Simulation summary

PBEsol ΔSCF on r2SCAN+rVV10 geometries predicts that a surface Ta atom (bonded to H and 10 Ta; 0.1 Å below the adsorbate-free surface's top heavy atom) beside reacted AlMe3 (split into C2H5Al (on Ta), H (on Ta) and CH3 (on Ta)) on bare Ta(110) surface (coverage = 0.81/nm2) (remark: its lab check passed, but had no case like this; other products may be lower) has a core-level Ta 4f7/2 binding energy (from the Fermi level, calibrated to one measured line) of 21.85 eV and a core-level Ta 4f7/2 binding-energy shift (relative to the substrate's own line) of 0.28 eV. r2SCAN ΔSCF on r2SCAN+rVV10 geometries gives a Ta atom (in C8H24N4Ta; bonded to 4 N, and to O of the surface) of the adsorbed product of the step O-H* + Ta(NMe2)5 → O-Ta(NMe2)4* + HNMe2 on OH-terminated β-Ga2O3(010) with 5.8 terminal and 5.8 bridging hydroxyls per nm² (coverage = 0.73/nm2) (remark: its lab check passed, but had no case like this; its calibration, in a metal, may not carry over; the product may have lower forms; less sure for a transition metal in a compound) a core-level Ta 4f7/2 binding energy (from the vacuum level of the adsorbate-free surface, calibrated to one measured line) of 29.21 eV. PBEsol ΔSCF on r2SCAN+rVV10 geometries gives a Ta atom (in C12H29N3Ta; bonded to 3 N, and to 3 O of the surface) of the adsorbed product of the step O-H* + Ta(NtBu)(NEt2)3 → O-Ta(NtBu)(NEt2)2* + HNEt2 on hydroxylated α-Al2O3(0001), with 15.3 bridging OH per nm² (coverage 0.73 per nm²) (remark: its lab check passed, but had no case like this; its calibration, in a metal, may not carry over; the product may have lower forms; less sure for a transition metal in a compound) a core-level Ta 4f7/2 binding energy (from the vacuum level of the adsorbate-free surface, calibrated to one measured line) of 27.86 eV. PBEsol ΔSCF on r2SCAN+rVV10 geometries predicts that a Ta atom (in C10H31N5Ta; bonded to 5 N, and to O of the surface) of reacted Ta(NMe2)5 (turned into C10H31N5Ta (with H from the slab, on O)) on hydroxylated m-ZrO2(-111) at a bridging OH coverage of 4.5 nm⁻² (coverage = 0.75/nm2) (remark: its lab check passed, but had no case like this; its calibration, in a metal, may not carry over; other products may be lower; less sure for a transition metal in a compound) has a core-level Ta 4f7/2 binding energy (from the vacuum level of the adsorbate-free surface, calibrated to one measured line) of 28.95 eV. RPBE ΔSCF on r2SCAN+rVV10 geometries predicts that a surface Ta atom (bonded to 5 N, and to F of the adsorbate; 0.7 Å below the adsorbate-free surface's top heavy atom) beside intact adsorbed hexafluorobutadiene on distorted form of the adsorbate-free c-TaN(100) surface (coverage = 0.65/nm2) (remark: its lab check passed, but had no case like this; the thin slab distorts; the surface is metastable, as it has a lower form; the slab is probably too thin, so it may be 0.4 eV off; its calibration, in a metal, may not carry over; at best metastable, as a reacted form is lower) has a core-level Ta 4f7/2 binding energy (from the Fermi level, calibrated to one measured line) of 23.91 eV. HSE06 ΔSCF on r2SCAN+rVV10 geometries gives a surface Ta atom (bonded to 5 O, and to N of the adsorbate; 3.7 Å below the adsorbate-free surface's top heavy atom) beside intact adsorbed SiMe3(NMe2) on a-Ta2O5 with OH coverage of 4.7 nm⁻² (coverage = 0.79/nm2) (remark: its lab check passed, but had no case like this; one small patch, and a learned potential made the glass; the surface is metastable, as it has a lower form; its calibration, in a metal, may not carry over; at best metastable, as a reacted form is lower; less sure for a transition metal in a compound) a core-level Ta 4f7/2 binding energy (from the vacuum level of the adsorbate-free surface, calibrated to one measured line) of 30.88 eV.